Simulation summary

formula & symmetry & system & theory & remark & result \\
\hline
Sc₄AuZnGa₂ & R3̄m, rhombohedral & neutral Sc-on-Au antisite defect (Sc_Au), 32-site supercell & v2-sregTM & - & near-Fermi-level density of states (DOS, window half-width ≈ 0.4 eV) 0.854 states/eV per atom \\
GeTe & - & Br substituting for Te (2-fold site) in a sheet, 1 in 16 & DFT (PBEsol) & doubtful & vacuum work function 4.2 eV \\
AgSbS & Pnma, orthorhombic & - & HSE06 hybrid DFT & - & computed band gap 0.9 eV \\
SnN2 & Pa-3 & neutral H interstitial, 24-atom cell, Sn-rich & r2SCAN meta-GGA & - & formation energy E_f 2.8 eV \\
YAsSe & Pnma, orthorhombic & (010)-oriented surface, film thickness 5.8 Å & r2SCAN meta-GGA & - & computed band gap 0.0 eV \\
Ta₃Zn₂N & P4₁32, cubic & - & DFT (PBEsol) & - & longitudinal wave velocity of the polycrystalline aggregate 5.390 km s⁻¹; polycrystalline transverse sound velocity 3.089 km s⁻¹; Debye characteristic temperature from elastic data 426.1 K \\
Al₂SSe₂ & Imm2, orthorhombic & (010)-oriented surface, film thickness 11.3 Å & DFT (PBEsol) & - & computed band gap 2.2 eV \\
LaPd8Cu4 & C2/m & Cd substituting for Pd (12-fold site), 1 in 16 & r2SCAN meta-GGA & - & ΔE_sub -0.4 eV \\
TaNb12Sb3 & Pmmm & - & rev-vdW-DF2 & - & near-Fermi-level density of states (DOS, window half-width ≈ 0.4 eV) 0.777 states/eV per atom \\
Cu₄P₄As₃N₅ & P1, triclinic & - & PET-MAD-S 1.6 (machine-learned potential) & - & formation energy 0.0 eV atom⁻¹ \\
MgZrGa2 & P4/mmm & Zn substituting for Ga, 1 in 16 & optB88-vdW & - & near-Fermi-level density of states (DOS, window half-width ≈ 0.4 eV) 0.323 states/eV per atom \\
Co₂PdNi₄ & R3̄m, rhombohedral & (112̄0)-oriented surface, film thickness 3.8 Å & r2SCAN meta-GGA & - & surface energy γ 2.2 J m⁻² \\